Crystal	Symmetry	Case	Method	Remark	Result
Ti7C3N4	I4mm	+3% biaxial strain parallel to (001)	r2SCAN meta-GGA	-	density of states within about 0.4 eV of the Fermi level 0.337 states/eV per atom; energy relative to the unstrained cell 31.06 meV/atom; mean in-plane stress, positive in tension 16.08 GPa
Nb4S3Se5	P3m1	-	r2SCAN meta-GGA	doubtful: the average over energy may be far from the value at the Fermi level itself, and can even change the other way	density of states within about 0.4 eV of the Fermi level 0.679 states/eV per atom
TiTaGeSi3	C222	-1.5% biaxial strain parallel to (010)	DFT (PBEsol)	-	density of states within about 0.4 eV of the Fermi level 0.286 states/eV per atom; energy relative to the unstrained cell 10.17 meV/atom; mean in-plane stress, positive in tension -7.758 GPa
WSn3S3Se5	P3m1	-	rev-vdW-DF2	-	density of states within about 0.4 eV of the Fermi level 0.267 states/eV per atom
TaW2N3	P-6m2	uniaxial [0001] strain of +2%	r2SCAN meta-GGA	-	density of states within about 0.4 eV of the Fermi level 0.378 states/eV per atom
Ti4Ta3VC8	C2/m	uniaxial [001] strain of +2.4%	WC	doubtful: the average over energy may be far from the value at the Fermi level itself, and can even change the other way	density of states within about 0.4 eV of the Fermi level 0.354 states/eV per atom
V2W2Se7Te	P3m1	-	DFT-LDA	-	density of states within about 0.4 eV of the Fermi level 0.431 states/eV per atom
CaCo4O8	R-3m	uniaxial [0001] strain of -1%	DFT (PBEsol)	doubtful	density of states within about 0.4 eV of the Fermi level 0.559 states/eV per atom
RuCo11	Pmm2	-3% biaxial strain in the (001) plane	r2SCAN meta-GGA	-	density of states within about 0.4 eV of the Fermi level 0.865 states/eV per atom; spin polarisation near the Fermi level -59.19 %; largest spin moment on one atom 1.929 μB
Zr2TiN3	P2/m	-	DFT (PBEsol)	-	density of states within about 0.4 eV of the Fermi level 0.374 states/eV per atom; energy relative to the P21/m order 11.51 meV/atom
Cu3Au-type MnPt3	-	nonmagnetic calculation	DFT (PBE)	-	density of states within about 0.4 eV of the Fermi level 1.879 states/eV per atom
PtNi7Ge7Si	Cm	-	DFT (PBEsol)	-	density of states within about 0.4 eV of the Fermi level 0.305 states/eV per atom